{"compound": "BN", "space_group": "F-43m", "system": "Mn on B's site at the coherent twin boundary on (111), a rotation twin, charge -1", "method": "r2SCAN", "magnetic moment of Mn (on the site nearest the fault plane) [μB]": 3.91, "magnetic moment of Mn (far from the fault) [μB]": 3.89}